DFT results

CNC(CH2)NC on Ru(0001) by rev-vdW-DF2 => shortest C–Ru bond length between adsorbate and surface 2.00 Å, shortest N–Ru bond length between adsorbate and surface 2.15 Å, longest C–N bond in the adsorbed species 1.40 Å, d_C–C of the adsorbed species 1.46 Å, d_C–H of the adsorbed species 1.09 Å